Formula, Symmetry, System, Method, Remark, Surface energy σ [J/m^2], observed
HfLiGa, P-6m2, "(11-20)-oriented surface, 4.4 Å thin film", PBEsol, doubtful: it includes the strain energy of another functional's geometry, 1.4, -
hcp Pd, P63/mmc, "(10-10) surface, 9.6 Å film", r2SCAN, -, 1.5, "Pd (fcc, Fm-3m): mean surface energy 2.1 J/m²"
HgMgTe2, R3m, "(11-20) surface, 9.2 Å film", LDA, doubtful: it includes the strain energy of another functional's geometry, 0.3, -
Hg2STe, R3m, "(11-20)-oriented surface, 4.4 Å thin film", PBEsol, -, 0.1, -
AlInO3, R3c, "(11-20)-oriented surface, 5.2 Å thin film", WC, doubtful: it includes the strain energy of another functional's geometry, 1.4, -
GeSiO4, Cmmm, "(1 0 0)-oriented surface, 15.2 Å thin film", SCAN, doubtful: it includes the strain energy of another functional's geometry, 1.4, -
rock-salt KCl, Fm-3m, "(001) surface, 18.7 Å film", r²SCAN+D3(BJ), doubtful: it includes the strain energy of another functional's geometry, 0.2, "surface energy 0.11 J/m² (single crystal, (001) face, 298 K, in air, cleavage)"
monoclinic ZrO2, P21/c, "(010) surface, 5.2 Å film", LDA, doubtful: it includes the strain energy of another functional's geometry, 2.5, "ZrO2 (monoclinic, P21/c): mean surface energy 2.9 J/m² (surface enthalpy, hydrated surface, averaged over facets, calorimetry on nanoparticles)"
tetragonal BaCu2S2, -, "(1 0 0)-oriented surface, 5.8 Å thin film", PBE, doubtful: it includes the strain energy of another functional's geometry, 0.7, -
YSc2In2N5, C2/m, "(1 0 0)-oriented surface, 9.5 Å thin film", MACE-MPA-0 (machine-learned potential), -, 1.6, -
corundum-type gallium oxide, -, "(0001)-oriented surface, 4.5 Å thin film", PBE+D3(BJ), doubtful: it includes the strain energy of another functional's geometry, 1.4, -
PbSnTe2, P4/mmm, "(1 1 0)-oriented surface, 16.2 Å thin film", PBE, doubtful, 0.1, -
IrO2 (iridium oxide), P4_2/mnm, "(0 0 1)-oriented surface, 7.9 Å thin film", MACE-MPA-0 (machine-learned potential), -, 2.2, -
GeSb2Te4 (GST124), R-3m, "(10-11)-oriented surface, 11.0 Å thin film", PBE, doubtful: it includes the strain energy of another functional's geometry, 0.2, -
Os (osmium), P6_3/mmc, "(10-10)-oriented surface, 11.8 Å thin film", PBEsol, -, 3.8, -
WMoSi4, C2/m, "(100) surface, 7.8 Å film", PBE, doubtful: it includes the strain energy of another functional's geometry, 2.4, -
NiCoB2, P2_1/m, "(0 0 1)-oriented surface, 10.7 Å thin film", PET-OMat-S (machine-learned potential), -, 2.1, -
B2 NiMn, Pm-3m, "(110) surface, 8.3 Å film", PBEsol, doubtful: it includes the strain energy of another functional's geometry, 2.0, -
TiWN, P3m1, "(11-20)-oriented surface, 7.5 Å thin film", PBEsol, doubtful: it includes the strain energy of another functional's geometry, 3.0, -
L10 CoPt, -, "(1 1 0)-oriented surface, 9.4 Å thin film", PBEsol, -, 2.6, -
InBSb2, P3m1, "(11-20) surface, 8.1 Å film", PET-MAD-S 1.6 (machine-learned potential), -, 0.2, -
Fe2CoAl, P4/mmm, "(1 1 0)-oriented surface, 5.7 Å thin film", PBEsol, -, 2.4, -
TaTe4, P4/mcc, "(110) surface, 13.8 Å film", PET-OMat-S (machine-learned potential), -, 0.1, -
BaH2 (barium hydride), Pnma, "(1 0 0)-oriented surface, 16.6 Å thin film", SCAN, doubtful: it includes the strain energy of another functional's geometry, 0.4, -
In2GaAs3, Imm2, "(1 0 0)-oriented surface, 8.4 Å thin film", MACE-MPA-0 (machine-learned potential), -, 0.5, -
SnGeSb2Te5, Cm, "(010) surface, 12.2 Å film", r²SCAN+rVV10, doubtful: it includes the strain energy of another functional's geometry, 0.3, -
Ga2AsSb, P3m1, "(11-20)-oriented surface, 4.2 Å thin film", vdW-DF2, doubtful: it includes the strain energy of another functional's geometry, 0.3, -
HfZr2N3, Immm, "(001) surface, 14.4 Å film", PET-OMat-S (machine-learned potential), -, 2.1, -
WP2, Cmc21, "(010) surface, 22.4 Å film", MACE-MPA-0 (machine-learned potential), -, 1.2, -
θ-alumina, -, "(1 0 0)-oriented surface, 17.4 Å thin film", LDA, doubtful: it includes the strain energy of another functional's geometry, 1.2, Al2O3 (phase not stated): mean surface energy 0.905 J/m² (face)
La2FeAlO6, R-3, "(11-20)-oriented surface, 5.5 Å thin film", MACE-MPA-0 (machine-learned potential), not the ground state, 0.9, -
β-Sn, I41/amd, "(001) surface, 11.1 Å film", PBEsol, -, 0.6, Sn (I41/amd): mean surface energy 0.68 J/m² (at the melting point)